Relaxed structures from a DFT study of the reaction AlMe2(OiPr) → AlMe(OiPr)* + Me* (dissociative adsorption) on bare α-Al2O3(0001)

They can include metastable forms, forms that only their symmetry keeps from distorting, and reference structures, such as a clean host or a free molecule. Many lattices were held, and may come from another functional. Learned potentials proposed many of the starting structures, and made any amorphous part.

A slab (57 Al, 5 C, 13 H and 85 O atoms), relaxed in r2SCAN+rVV10 with the first 35 atoms held:
160
Lattice="12.5758 0 0 -6.2879 10.891 0 0 0 25" pbc="T T F"
Al 0.001 0 6
Al 8.085 1.556 6
Al 3.594 3.112 6
Al -0.897 4.668 6
Al 7.187 6.224 6
Al 2.696 7.78 6
Al -1.796 9.335 6
O 11.002 0.59 6.137
O 1.299 1.069 6.137
O 3.871 1.453 6.137
O 6.511 2.146 6.137
O 9.383 2.625 6.137
O -0.621 3.009 6.137
O 2.019 3.702 6.137
O 4.892 4.181 6.137
O 7.464 4.565 6.137
O -2.472 5.258 6.137
O 0.401 5.737 6.137
O 2.972 6.121 6.137
O 5.612 6.814 6.137
O -4.091 7.293 6.137
O -1.519 7.677 6.137
O 1.121 8.369 6.137
O 3.994 8.848 6.137
O 6.565 9.233 6.137
O -3.37 9.925 6.137
O -0.498 10.404 6.137
O 2.074 10.789 6.137
Al 5.391 1.038 7.002
Al 0.899 2.594 7.002
Al 8.984 4.149 7.002
Al 4.492 5.705 7.002
Al 0.001 7.261 7.002
Al -4.491 8.817 7.002
Al 3.594 10.373 7.002
Al 2.697 0.519 7.281
Al 10.778 2.073 7.272
Al 6.289 3.632 7.283
Al 1.801 5.188 7.279
Al -2.696 6.744 7.281
Al 5.389 8.296 7.282
Al 0.9 9.853 7.282
O 4.275 0.063 8.29
O 6.785 0.556 8.28
O 9.59 0.929 8.272
O -0.207 1.62 8.268
O 2.306 2.115 8.285
O 5.1 2.487 8.287
O 7.865 3.176 8.278
O 10.381 3.676 8.27
O 0.621 4.051 8.267
O 3.382 4.732 8.276
O 5.889 5.229 8.276
O 8.695 5.605 8.282
O -1.112 6.297 8.273
O 1.402 6.789 8.282
O 4.205 7.15 8.273
O 6.975 7.84 8.285
O -3.089 8.34 8.288
O -0.29 8.717 8.288
O 2.475 9.399 8.284
O 4.996 9.888 8.269
O -4.771 10.265 8.275
Al -0.894 4.68 9.136
Al -6.279 10.884 9.145
Al 8.074 1.549 9.163
Al 3.599 3.124 9.186
Al 7.176 6.22 9.185
Al 2.703 7.773 9.182
Al -1.799 9.336 9.189
Al 5.383 1.039 9.581
Al 0.932 2.594 9.582
Al 8.969 4.173 9.591
Al 4.493 5.707 9.577
Al 0.006 7.276 9.581
Al -4.49 8.806 9.583
Al 3.58 10.344 9.597
O 11.187 0.481 10.403
O 9.198 2.514 10.426
O -0.607 3.235 10.4
O 3.806 8.724 10.441
O 8.391 0.135 10.495
O 1.091 0.973 10.479
O 3.872 1.658 10.501
O 6.679 2.024 10.477
O 2.211 3.595 10.461
O 4.707 4.094 10.487
O 7.459 4.786 10.455
O -2.282 5.142 10.464
O 0.221 5.649 10.463
O 2.989 6.319 10.485
O 5.777 6.697 10.489
O 8.304 7.191 10.495
O -1.503 7.883 10.494
O 1.293 8.265 10.487
O 6.578 9.437 10.467
O -3.21 9.81 10.494
O -0.681 10.327 10.505
Al 10.793 2.077 11.161
Al 2.661 0.534 11.497
Al 6.304 3.629 11.466
Al 1.8 5.18 11.473
Al -2.703 6.716 11.499
Al 5.369 8.314 11.482
Al 0.939 9.868 11.509
Al -0.883 4.681 11.695
Al 6.25 10.878 11.717
Al 8.124 1.559 11.762
Al 3.566 3.106 11.775
Al 7.204 6.203 11.773
Al 2.702 7.817 11.767
Al -1.8 9.337 11.77
O -2.023 3.522 12.534
O 6.997 0.47 12.645
O -0.469 1.574 12.568
O 2.408 2.021 12.646
O 5.109 2.696 12.621
O 7.72 3.099 12.554
O 0.605 4.224 12.575
O 3.182 4.634 12.634
O 6.069 5.104 12.631
O 8.721 5.749 12.644
O -1.291 6.168 12.625
O 1.576 6.675 12.611
O 4.213 7.373 12.631
O 6.784 7.744 12.619
O -2.925 8.221 12.63
O -0.273 8.932 12.636
O 2.336 9.347 12.608
O 5.113 9.815 12.551
O -4.815 10.496 12.633
O -2.215 10.867 12.63
Al 5.398 1.032 12.667
O 9.698 1.176 12.71
Al 4.489 5.708 12.673
Al -0.001 7.266 12.717
Al -4.504 8.83 12.716
Al 0.867 2.616 13.076
Al 8.966 4.125 13.136
Al 3.609 10.319 13.273
Al 10.809 2.231 13.798
O 9.505 3.276 14.689
H 6.898 3.938 14.774
H 0.953 2.468 15.072
C -0.154 2.643 15.08
C 3.763 10.603 15.23
H -0.263 3.652 15.483
H 10.405 0.679 15.625
H 8.179 1.975 15.584
C 7.447 3.991 15.72
H 4.446 9.865 15.666
H 2.781 10.467 15.697
C 8.577 2.982 15.767
H -0.395 1.933 15.881
H 7.839 5.005 15.854
H 6.734 3.798 16.526
H 10.124 2.28 17.12
C 9.324 3.022 17.084
H 9.76 4.013 17.238
H 8.639 2.812 17.91

A slab (57 Al, 5 C, 13 H and 85 O atoms), relaxed in r2SCAN+rVV10 with the first 35 atoms held:
160
Lattice="12.5758 0 0 -6.2879 10.891 0 0 0 25" pbc="T T F"
Al 0.001 0 6
Al 8.085 1.556 6
Al 3.594 3.112 6
Al -0.897 4.668 6
Al 7.187 6.224 6
Al 2.696 7.78 6
Al -1.796 9.335 6
O 11.002 0.59 6.137
O 1.299 1.069 6.137
O 3.871 1.453 6.137
O 6.511 2.146 6.137
O 9.383 2.625 6.137
O -0.621 3.009 6.137
O 2.019 3.702 6.137
O 4.892 4.181 6.137
O 7.464 4.565 6.137
O -2.472 5.258 6.137
O 0.401 5.737 6.137
O 2.972 6.121 6.137
O 5.612 6.814 6.137
O -4.091 7.293 6.137
O -1.519 7.677 6.137
O 1.121 8.369 6.137
O 3.994 8.848 6.137
O 6.565 9.233 6.137
O -3.37 9.925 6.137
O -0.498 10.404 6.137
O 2.074 10.789 6.137
Al 5.391 1.038 7.002
Al 0.899 2.594 7.002
Al 8.984 4.149 7.002
Al 4.492 5.705 7.002
Al 0.001 7.261 7.002
Al -4.491 8.817 7.002
Al 3.594 10.373 7.002
Al 2.696 0.518 7.288
Al 10.785 2.078 7.275
Al 6.284 3.634 7.274
Al 1.798 5.187 7.281
Al -2.695 6.742 7.288
Al 5.391 8.298 7.288
Al 0.899 9.849 7.275
O 6.782 0.553 8.25
O 7.869 3.186 8.249
O 4.275 0.057 8.29
O 9.604 0.927 8.25
O -0.213 1.62 8.282
O 2.292 2.117 8.277
O 5.096 2.488 8.272
O 10.388 3.679 8.272
O 0.612 4.049 8.278
O 3.377 4.729 8.279
O 5.891 5.229 8.282
O 8.692 5.606 8.289
O -1.108 6.294 8.276
O 1.404 6.783 8.279
O 4.209 7.15 8.278
O 6.973 7.843 8.3
O -3.09 8.341 8.301
O -0.286 8.711 8.283
O 2.485 9.391 8.274
O 5.001 9.896 8.29
O -4.778 10.268 8.301
Al 8.085 1.557 9.049
Al -0.001 0.01 9.196
Al 3.588 3.109 9.174
Al -0.897 4.677 9.172
Al 7.18 6.217 9.196
Al 2.703 7.774 9.175
Al -1.787 9.332 9.197
Al 5.369 1.036 9.597
Al 0.901 2.595 9.573
Al 8.994 4.169 9.598
Al 4.492 5.705 9.576
Al 0.001 7.261 9.574
Al -4.49 8.817 9.597
Al 3.606 10.354 9.596
O 8.351 0.1 10.4
O 6.695 2.051 10.393
O 9.212 2.509 10.39
O 11.163 0.489 10.481
O 1.1 0.992 10.51
O 3.855 1.667 10.454
O -0.603 3.218 10.468
O 2.183 3.586 10.482
O 4.705 4.089 10.47
O 7.471 4.757 10.479
O -2.278 5.168 10.45
O 0.218 5.654 10.483
O 2.99 6.322 10.48
O 5.781 6.682 10.507
O 8.302 7.194 10.517
O -1.487 7.888 10.511
O 1.293 8.252 10.473
O 3.816 8.729 10.458
O 6.57 9.442 10.517
O -3.192 9.817 10.518
O -0.667 10.314 10.481
Al 10.767 2.102 11.442
Al 6.28 3.607 11.447
Al 0.921 9.853 11.444
Al 2.721 0.531 11.514
Al 8.086 1.558 11.483
Al 1.798 5.187 11.483
Al -2.698 6.717 11.514
Al 5.372 8.31 11.511
Al -0.924 4.674 11.748
Al 12.535 0 11.79
Al 3.604 3.09 11.751
Al 7.211 6.187 11.792
Al 2.712 7.798 11.754
Al -1.776 9.375 11.794
O 10.508 3.567 12.543
O 7.05 0.528 12.62
O 9.49 1.174 12.618
O -0.451 1.535 12.638
O 2.472 2.007 12.638
O 5.135 2.661 12.556
O 7.714 2.959 12.602
O 0.605 4.254 12.614
O 3.2 4.623 12.612
O 6.085 5.067 12.639
O -1.294 6.193 12.642
O 1.585 6.683 12.613
O 4.217 7.359 12.638
O 6.785 7.737 12.639
O -2.904 8.232 12.643
O -0.243 8.958 12.64
O 2.314 9.338 12.565
O -4.776 10.484 12.641
O 4.172 0.023 12.664
Al 0.882 2.588 12.662
Al 4.507 5.691 12.679
O 8.714 5.719 12.662
Al 0.005 7.279 12.663
Al -4.49 8.817 12.709
O 5.087 9.824 12.662
Al 5.453 1.083 13.142
Al 8.982 4.079 13.148
Al 3.527 10.41 13.113
Al 8.059 1.54 13.982
O 8.811 3.125 14.73
H -1.064 3.639 14.978
C 6.187 1.597 15.097
H 3.654 10.28 15.142
C 2.694 10.854 15.106
H 5.171 1.147 15.201
H 11.133 1.947 15.298
H 6.024 2.656 15.313
H 1.934 10.106 15.345
H -2.725 5.451 15.52
C -1.529 2.959 15.699
C 9.594 3.346 15.92
H 9.151 0.579 15.998
H 6.657 1.126 15.969
C 9.446 4.805 16.31
H 8.396 5.064 16.462
H -0.98 3.016 16.643
H 9.155 2.716 16.707
H -2.577 5.018 17.228

A slab (57 Al, 5 C, 13 H and 85 O atoms), relaxed in r2SCAN+rVV10 with the first 35 atoms held:
160
Lattice="12.5758 0 0 -6.2879 10.891 0 0 0 25" pbc="T T F"
Al 0.001 0 6
Al 8.085 1.556 6
Al 3.594 3.112 6
Al -0.897 4.668 6
Al 7.187 6.224 6
Al 2.696 7.78 6
Al -1.796 9.335 6
O 11.002 0.59 6.137
O 1.299 1.069 6.137
O 3.871 1.453 6.137
O 6.511 2.146 6.137
O 9.383 2.625 6.137
O -0.621 3.009 6.137
O 2.019 3.702 6.137
O 4.892 4.181 6.137
O 7.464 4.565 6.137
O -2.472 5.258 6.137
O 0.401 5.737 6.137
O 2.972 6.121 6.137
O 5.612 6.814 6.137
O -4.091 7.293 6.137
O -1.519 7.677 6.137
O 1.121 8.369 6.137
O 3.994 8.848 6.137
O 6.565 9.233 6.137
O -3.37 9.925 6.137
O -0.498 10.404 6.137
O 2.074 10.789 6.137
Al 5.391 1.038 7.002
Al 0.899 2.594 7.002
Al 8.984 4.149 7.002
Al 4.492 5.705 7.002
Al 0.001 7.261 7.002
Al -4.491 8.817 7.002
Al 3.594 10.373 7.002
Al 2.696 0.518 7.288
Al 10.785 2.078 7.275
Al 6.284 3.634 7.275
Al 1.798 5.187 7.281
Al -2.695 6.742 7.288
Al 5.391 8.298 7.289
Al 0.899 9.849 7.275
O 7.869 3.186 8.25
O 4.275 0.057 8.289
O 6.783 0.554 8.25
O 9.605 0.928 8.25
O -0.213 1.619 8.282
O 2.292 2.117 8.277
O 5.096 2.488 8.273
O 10.388 3.679 8.272
O 0.611 4.048 8.278
O 3.376 4.728 8.279
O 5.891 5.229 8.282
O 8.692 5.606 8.289
O -1.108 6.294 8.276
O 1.404 6.784 8.278
O 4.209 7.15 8.277
O 6.973 7.843 8.3
O -3.09 8.341 8.301
O -0.286 8.711 8.283
O 2.485 9.392 8.274
O 5.001 9.896 8.29
O -4.778 10.268 8.301
Al 8.085 1.557 9.05
Al -0.001 0.01 9.196
Al 3.588 3.109 9.175
Al -0.897 4.677 9.171
Al 7.18 6.217 9.197
Al 2.703 7.774 9.174
Al -1.787 9.333 9.196
Al 5.369 1.037 9.597
Al 0.901 2.594 9.571
Al 8.993 4.169 9.598
Al 4.492 5.704 9.576
Al 0.001 7.261 9.572
Al -4.49 8.817 9.597
Al 3.606 10.355 9.597
O 8.351 0.102 10.4
O 6.695 2.052 10.395
O 9.213 2.51 10.392
O -2.278 5.167 10.45
O 11.163 0.489 10.482
O 1.1 0.993 10.511
O 3.855 1.668 10.454
O -0.602 3.218 10.469
O 2.181 3.586 10.483
O 4.705 4.089 10.47
O 7.471 4.757 10.48
O 0.219 5.654 10.48
O 2.99 6.322 10.48
O 5.781 6.682 10.507
O 8.303 7.193 10.517
O -1.487 7.888 10.51
O 1.293 8.252 10.473
O 3.816 8.729 10.457
O 6.57 9.442 10.516
O -3.192 9.817 10.517
O -0.666 10.315 10.48
Al 10.767 2.101 11.444
Al 6.28 3.608 11.45
Al 0.922 9.854 11.442
Al 2.721 0.531 11.514
Al 8.086 1.56 11.485
Al 1.798 5.188 11.482
Al -2.697 6.716 11.514
Al 5.372 8.31 11.51
Al -0.924 4.674 11.745
Al 12.535 0 11.792
Al 3.606 3.09 11.752
Al 7.212 6.186 11.794
Al 2.712 7.798 11.753
Al -1.776 9.375 11.793
O 10.512 3.565 12.546
O 7.05 0.529 12.618
O 9.49 1.174 12.62
O -0.45 1.536 12.639
O 2.471 2.007 12.636
Al 0.882 2.589 12.65
O 5.135 2.661 12.559
O 7.714 2.96 12.611
O 0.604 4.256 12.613
O 3.2 4.624 12.611
O 6.084 5.068 12.638
O -1.292 6.195 12.635
O 1.585 6.683 12.613
O 4.217 7.359 12.637
O 6.785 7.737 12.639
O -2.904 8.231 12.642
O -0.242 8.96 12.638
O 2.314 9.339 12.562
O -4.776 10.484 12.64
O 4.171 0.022 12.662
Al 4.507 5.692 12.68
O 8.715 5.715 12.664
Al 0.006 7.281 12.657
Al -4.49 8.817 12.709
O 5.087 9.823 12.662
Al 5.452 1.082 13.143
Al 3.528 10.409 13.115
Al 8.987 4.076 13.159
Al 8.059 1.534 13.981
O 8.823 3.112 14.74
H -1.457 4.54 14.83
C 6.182 1.553 15.106
H 3.654 10.251 15.144
C 2.699 10.834 15.1
H 5.129 1.19 15.178
H 1.932 10.09 15.33
H 6.094 2.605 15.392
C -2.078 4.539 15.73
H -2.763 5.394 15.686
H 10.422 2.401 15.831
H 6.611 0.991 15.943
C 9.718 3.245 15.866
H 9.151 0.554 15.995
H -1.421 4.68 16.592
C 8.91 3.2 17.148
H 8.322 2.282 17.223
H 8.218 4.047 17.182
H 9.57 3.254 18.018

A slab (57 Al, 5 C, 13 H and 85 O atoms), relaxed in r2SCAN+rVV10 with the first 35 atoms held:
160
Lattice="12.5758 0 0 -6.2879 10.891 0 0 0 25" pbc="T T F"
Al 0.001 0 6
Al 8.085 1.556 6
Al 3.594 3.112 6
Al -0.897 4.668 6
Al 7.187 6.224 6
Al 2.696 7.78 6
Al -1.796 9.335 6
O 11.002 0.59 6.137
O 1.299 1.069 6.137
O 3.871 1.453 6.137
O 6.511 2.146 6.137
O 9.383 2.625 6.137
O -0.621 3.009 6.137
O 2.019 3.702 6.137
O 4.892 4.181 6.137
O 7.464 4.565 6.137
O -2.472 5.258 6.137
O 0.401 5.737 6.137
O 2.972 6.121 6.137
O 5.612 6.814 6.137
O -4.091 7.293 6.137
O -1.519 7.677 6.137
O 1.121 8.369 6.137
O 3.994 8.848 6.137
O 6.565 9.233 6.137
O -3.37 9.925 6.137
O -0.498 10.404 6.137
O 2.074 10.788 6.137
Al 5.39 1.038 7.002
Al 0.899 2.594 7.002
Al 8.984 4.149 7.002
Al 4.492 5.705 7.002
Al 0.001 7.261 7.002
Al -4.49 8.817 7.002
Al 3.594 10.373 7.002
Al 2.697 0.52 7.283
Al 10.78 2.075 7.272
Al 6.288 3.633 7.281
Al 1.801 5.187 7.282
Al -2.695 6.742 7.283
Al 5.389 8.296 7.281
Al 0.9 9.853 7.282
O 4.274 0.061 8.293
O 6.782 0.557 8.276
O 9.591 0.928 8.266
O -0.207 1.619 8.266
O 2.305 2.115 8.285
O 5.096 2.487 8.288
O 7.861 3.179 8.268
O 10.382 3.68 8.266
O 0.62 4.051 8.27
O 3.382 4.734 8.277
O 5.888 5.23 8.277
O 8.696 5.607 8.286
O -1.111 6.297 8.276
O 1.403 6.791 8.288
O 4.206 7.152 8.277
O 6.978 7.837 8.289
O -3.086 8.338 8.293
O -0.286 8.716 8.292
O 2.476 9.395 8.284
O 4.997 9.885 8.269
O -4.769 10.262 8.276
Al 8.075 1.554 9.143
Al -0.894 4.679 9.144
Al -6.278 10.884 9.143
Al 3.595 3.125 9.19
Al 7.174 6.218 9.191
Al 2.707 7.772 9.189
Al -1.794 9.335 9.195
Al 5.376 1.039 9.583
Al 0.929 2.593 9.589
Al 8.968 4.177 9.59
Al 4.492 5.705 9.577
Al 0.01 7.273 9.583
Al -4.483 8.802 9.581
Al 3.579 10.346 9.589
O 11.191 0.474 10.397
O 9.19 2.525 10.397
O -0.614 3.228 10.403
O 8.377 0.127 10.473
O 1.094 0.967 10.475
O 3.867 1.657 10.506
O 6.674 2.033 10.468
O 2.213 3.597 10.457
O 4.706 4.097 10.491
O 7.457 4.788 10.456
O -2.279 5.131 10.476
O 0.222 5.653 10.468
O 2.993 6.325 10.491
O 5.778 6.695 10.491
O 8.311 7.19 10.511
O -1.493 7.878 10.505
O 1.298 8.271 10.505
O 3.805 8.731 10.453
O 6.586 9.429 10.469
O -3.209 9.802 10.507
O -0.684 10.325 10.504
Al 10.778 2.072 11.172
Al 2.66 0.54 11.51
Al 6.296 3.636 11.477
Al 1.8 5.18 11.476
Al -2.694 6.7 11.513
Al 5.382 8.299 11.473
Al 0.936 9.876 11.509
Al 8.091 1.579 11.712
Al -0.881 4.659 11.712
Al 6.268 10.882 11.711
Al 3.549 3.102 11.785
Al 7.221 6.187 11.79
Al 2.711 7.825 11.783
Al -1.794 9.336 11.777
O 5.132 9.799 12.545
O 6.997 0.478 12.633
O 9.675 1.201 12.556
O -0.47 1.55 12.575
O 5.1 2.696 12.621
O 7.718 3.098 12.553
O -1.997 3.49 12.581
O 0.62 4.221 12.558
O 3.182 4.637 12.637
O 6.072 5.104 12.637
O -1.284 6.157 12.634
O 1.585 6.685 12.62
O 4.222 7.374 12.64
O 6.793 7.735 12.625
O -2.909 8.209 12.64
O -0.261 8.935 12.639
O -4.807 10.485 12.632
O -2.212 10.866 12.639
Al 5.396 1.036 12.69
O 2.383 2.024 12.652
Al 4.492 5.705 12.664
O 8.738 5.715 12.653
Al 0 7.263 12.689
Al -4.488 8.819 12.672
O 2.357 9.371 12.65
Al 0.836 2.62 13.123
Al 8.994 4.079 13.149
Al 3.639 10.416 13.131
Al 10.788 2.095 13.851
O 10.413 0.414 14.682
H 5.916 9.247 14.963
C -0.067 2.8 15.055
C 9.272 3.22 15.062
H 1.038 2.715 15.196
H 8.496 2.481 15.279
H -0.274 3.844 15.303
H 8.785 4.197 15.281
H -5.893 10.801 15.304
H 3.505 8.844 15.536
C 5.972 10.065 15.688
H -0.383 2.172 15.896
H 10.001 3.209 15.881
C 4.594 10.672 15.89
C 3.569 9.631 16.299
H 2.581 10.082 16.415
H 6.35 9.675 16.638
H 10.925 0.566 16.658
H 3.854 9.157 17.241

A slab (57 Al, 5 C, 13 H and 85 O atoms), relaxed in r2SCAN+rVV10 with the first 35 atoms held:
160
Lattice="12.5758 0 0 -6.2879 10.891 0 0 0 25" pbc="T T F"
Al 0.001 0 6
Al 8.085 1.556 6
Al 3.594 3.112 6
Al -0.897 4.668 6
Al 7.187 6.224 6
Al 2.696 7.78 6
Al -1.796 9.335 6
O 11.002 0.59 6.137
O 1.299 1.069 6.137
O 3.871 1.453 6.137
O 6.511 2.146 6.137
O 9.383 2.625 6.137
O -0.621 3.009 6.137
O 2.019 3.702 6.137
O 4.892 4.181 6.137
O 7.464 4.565 6.137
O -2.472 5.258 6.137
O 0.401 5.737 6.137
O 2.972 6.121 6.137
O 5.612 6.814 6.137
O -4.091 7.293 6.137
O -1.519 7.677 6.137
O 1.121 8.369 6.137
O 3.994 8.848 6.137
O 6.565 9.233 6.137
O -3.37 9.925 6.137
O -0.498 10.404 6.137
O 2.074 10.789 6.137
Al 5.391 1.038 7.002
Al 0.899 2.594 7.002
Al 8.984 4.149 7.002
Al 4.492 5.705 7.002
Al 0.001 7.261 7.002
Al -4.491 8.817 7.002
Al 3.594 10.373 7.002
Al 2.698 0.519 7.281
Al 10.778 2.073 7.272
Al 6.289 3.632 7.284
Al 1.801 5.188 7.278
Al -2.697 6.744 7.281
Al 5.389 8.296 7.282
Al 0.899 9.853 7.283
O 4.275 0.063 8.29
O 6.785 0.555 8.281
O 9.589 0.93 8.273
O -0.207 1.62 8.267
O 2.306 2.115 8.285
O 5.101 2.487 8.287
O 7.866 3.175 8.281
O 10.381 3.675 8.271
O 0.621 4.051 8.266
O 3.382 4.731 8.277
O 5.889 5.229 8.277
O 8.695 5.605 8.281
O -1.112 6.297 8.272
O 1.401 6.788 8.281
O 4.204 7.15 8.273
O 6.974 7.84 8.285
O -3.09 8.34 8.288
O -0.291 8.717 8.287
O 2.474 9.399 8.284
O 4.996 9.889 8.269
O -4.771 10.266 8.275
Al -0.894 4.681 9.134
Al -6.279 10.884 9.144
Al 8.073 1.548 9.168
Al 3.6 3.124 9.186
Al 7.176 6.22 9.185
Al 2.702 7.772 9.181
Al -1.799 9.337 9.189
Al 5.383 1.039 9.583
Al 0.934 2.595 9.581
Al 8.969 4.172 9.592
Al 4.492 5.707 9.578
Al 0.005 7.276 9.581
Al -4.49 8.806 9.583
Al 3.579 10.343 9.598
O 11.186 0.482 10.403
O 9.2 2.511 10.433
O -0.605 3.238 10.396
O 3.806 8.721 10.439
O 8.393 0.135 10.499
O 1.089 0.974 10.479
O 3.871 1.658 10.501
O 6.68 2.023 10.479
O 2.211 3.596 10.462
O 4.708 4.093 10.487
O 7.459 4.785 10.456
O -2.281 5.143 10.462
O 0.221 5.649 10.462
O 2.987 6.319 10.485
O 5.777 6.696 10.489
O 8.303 7.191 10.494
O -1.506 7.884 10.494
O 1.291 8.264 10.484
O 6.577 9.438 10.466
O -3.212 9.81 10.495
O -0.683 10.326 10.505
Al 10.8 2.081 11.153
Al 2.659 0.534 11.497
Al 6.305 3.627 11.468
Al 1.8 5.18 11.473
Al -2.704 6.718 11.498
Al 5.367 8.314 11.482
Al 0.937 9.866 11.509
Al -0.882 4.685 11.692
Al 6.246 10.878 11.718
Al 8.129 1.552 11.773
Al 3.567 3.106 11.775
Al 7.202 6.204 11.772
Al 2.7 7.814 11.764
Al -1.802 9.337 11.77
O -2.027 3.525 12.525
O 5.11 9.815 12.549
O 6.994 0.467 12.647
O -0.471 1.581 12.56
O 2.409 2.021 12.647
O 5.108 2.696 12.622
O 7.72 3.096 12.559
O 0.603 4.224 12.576
O 3.181 4.634 12.635
O 6.07 5.104 12.633
O 8.72 5.751 12.642
O -1.292 6.17 12.625
O 1.574 6.673 12.611
O 4.211 7.373 12.631
O 6.782 7.745 12.618
O -2.928 8.222 12.631
O -0.277 8.932 12.636
O 2.329 9.343 12.601
O -4.819 10.498 12.634
O -2.218 10.867 12.63
Al 5.396 1.031 12.672
Al 4.489 5.707 12.681
Al -0.002 7.267 12.722
Al -4.506 8.832 12.717
O 9.694 1.164 12.751
Al 0.867 2.615 13.07
Al 8.963 4.128 13.133
Al 3.605 10.294 13.292
Al 10.807 2.246 13.788
O 9.496 3.274 14.684
H 6.94 4.105 14.805
H 0.925 2.441 15.071
C -0.178 2.638 15.08
C 3.773 10.411 15.253
H 8.051 1.965 15.358
H -0.274 3.651 15.477
H 4.012 9.388 15.576
H 10.882 0.126 15.662
C 8.517 2.903 15.692
C 7.465 3.992 15.761
H 2.858 10.705 15.778
H -0.434 1.94 15.888
H 7.925 4.947 16.037
H 6.712 3.747 16.515
H 9.971 1.903 16.948
C 9.225 2.698 17.014
H 9.72 3.623 17.324
H 8.505 2.412 17.785

A slab (57 Al, 5 C, 13 H and 85 O atoms), relaxed in r2SCAN+rVV10 with the first 35 atoms held:
160
Lattice="12.5758 0 0 -6.2879 10.891 0 0 0 25" pbc="T T F"
Al 0.001 0 6
Al 8.085 1.556 6
Al 3.594 3.112 6
Al -0.897 4.668 6
Al 7.187 6.224 6
Al 2.696 7.78 6
Al -1.796 9.335 6
O 11.002 0.59 6.137
O 1.299 1.069 6.137
O 3.871 1.453 6.137
O 6.511 2.146 6.137
O 9.383 2.625 6.137
O -0.621 3.009 6.137
O 2.019 3.702 6.137
O 4.892 4.181 6.137
O 7.464 4.565 6.137
O -2.472 5.258 6.137
O 0.401 5.737 6.137
O 2.972 6.121 6.137
O 5.612 6.814 6.137
O -4.091 7.293 6.137
O -1.519 7.677 6.137
O 1.121 8.369 6.137
O 3.994 8.848 6.137
O 6.565 9.233 6.137
O -3.37 9.925 6.137
O -0.498 10.404 6.137
O 2.074 10.789 6.137
Al 5.391 1.038 7.002
Al 0.899 2.594 7.002
Al 8.984 4.149 7.002
Al 4.492 5.705 7.002
Al 0.001 7.261 7.002
Al -4.491 8.817 7.002
Al 3.594 10.373 7.002
Al 2.698 0.52 7.281
Al 10.778 2.073 7.272
Al 6.289 3.632 7.283
Al 1.801 5.187 7.279
Al -2.696 6.744 7.281
Al 5.389 8.296 7.282
Al 0.9 9.853 7.283
O 4.275 0.063 8.291
O 6.784 0.555 8.28
O 9.59 0.929 8.271
O -0.207 1.62 8.267
O 2.306 2.115 8.285
O 5.1 2.487 8.287
O 7.865 3.176 8.278
O 10.381 3.676 8.27
O 0.621 4.051 8.267
O 3.382 4.732 8.277
O 5.889 5.229 8.277
O 8.695 5.605 8.281
O -1.111 6.297 8.273
O 1.402 6.788 8.283
O 4.205 7.15 8.274
O 6.975 7.84 8.286
O -3.089 8.34 8.289
O -0.289 8.717 8.288
O 2.475 9.397 8.284
O 4.996 9.888 8.269
O -4.77 10.265 8.276
Al -0.894 4.68 9.135
Al -6.279 10.884 9.144
Al 8.074 1.549 9.162
Al 3.599 3.124 9.187
Al 7.176 6.221 9.185
Al 2.703 7.772 9.183
Al -1.798 9.337 9.19
Al 5.382 1.039 9.583
Al 0.933 2.594 9.583
Al 8.968 4.173 9.591
Al 4.492 5.707 9.578
Al 0.007 7.275 9.581
Al -4.489 8.807 9.583
Al 3.579 10.343 9.597
O 11.187 0.48 10.401
O 9.197 2.513 10.422
O -0.607 3.234 10.398
O 3.806 8.723 10.442
O 8.39 0.134 10.494
O 1.09 0.973 10.479
O 3.87 1.658 10.502
O 6.679 2.025 10.476
O 2.211 3.596 10.462
O 4.708 4.094 10.489
O 7.459 4.787 10.455
O -2.282 5.142 10.463
O 0.222 5.649 10.464
O 2.989 6.319 10.487
O 5.778 6.697 10.49
O 8.305 7.192 10.495
O -1.502 7.883 10.496
O 1.293 8.265 10.49
O 6.578 9.437 10.466
O -3.21 9.809 10.496
O -0.682 10.326 10.505
Al 10.792 2.077 11.157
Al 2.661 0.535 11.499
Al 6.304 3.63 11.469
Al 1.801 5.18 11.475
Al -2.702 6.717 11.499
Al 5.369 8.313 11.482
Al 0.94 9.868 11.511
Al -0.883 4.679 11.695
Al 6.249 10.878 11.716
Al 8.123 1.559 11.76
Al 3.565 3.105 11.777
Al 7.203 6.204 11.773
Al 2.703 7.817 11.77
Al -1.799 9.338 11.771
O -2.027 3.516 12.523
O 5.113 9.814 12.549
O 6.997 0.47 12.644
O -0.47 1.573 12.567
O 2.407 2.021 12.649
O 5.109 2.695 12.622
O 7.721 3.102 12.55
O 0.604 4.222 12.578
O 3.182 4.633 12.636
O 6.073 5.105 12.637
O 8.721 5.753 12.643
O -1.292 6.166 12.626
O 1.576 6.675 12.613
O 4.214 7.371 12.633
O 6.785 7.745 12.619
O -2.924 8.222 12.632
O -0.273 8.932 12.638
O 2.338 9.349 12.613
O -4.816 10.497 12.634
O -2.215 10.868 12.632
Al 5.398 1.031 12.677
O 9.696 1.174 12.709
Al 4.491 5.705 12.681
Al -0.002 7.265 12.713
Al -4.502 8.831 12.712
Al 0.864 2.613 13.079
Al 8.966 4.128 13.126
Al 3.615 10.321 13.277
Al 10.804 2.23 13.793
O 9.518 3.294 14.677
H 6.827 2.811 15.008
H 0.928 2.439 15.088
C -0.176 2.626 15.087
C 3.805 10.596 15.238
H 7.791 1.347 15.257
H -0.28 3.632 15.5
H 7.749 5.062 15.617
H 4.636 9.996 15.626
H 10.233 0.712 15.666
C 7.525 2.314 15.69
H 2.889 10.241 15.728
H -0.435 1.907 15.876
C 8.755 3.178 15.902
C 8.4 4.58 16.357
H 9.296 5.192 16.483
H 7.026 2.143 16.648
H 9.421 2.707 16.637
H 7.857 4.55 17.305
